Calculated properties

Nb3Mo3Al2 (space group R32) was studied in r2SCAN, where its calculated band gap equals 0.00 eV.